1. Ag$_{2}$AlGaS$_{4}$ (space group I-4, No. 82): PET-OMAD-S (machine-learned potential) lowest optical phonon frequency at Γ (imaginary shown as negative) 34.73 cm^-1
2. ZnGeO$_{3}$ (space group Amm2, No. 38), [010] axis strained uniaxially by +1.6%: r2SCAN+D3(BJ)-ATM lowest optical phonon frequency at Γ (imaginary shown as negative) 64.75 cm^-1, average high-frequency dielectric constant 3.130, direction-averaged n(0) 1.769
3. In2AlAsSb2 (space group P3m1), +2% biaxial strain in the (0001) plane, other dimensions held: DFT-PBEsol lowest optical phonon frequency at Γ (imaginary shown as negative) 24.82 cm^-1
4. Rb$_{2}$TeO$_{3}$ (space group P321, No. 150), +0.75% (0001) biaxial strain: HISS lowest optical phonon frequency at Γ (imaginary shown as negative) 55.89 cm^-1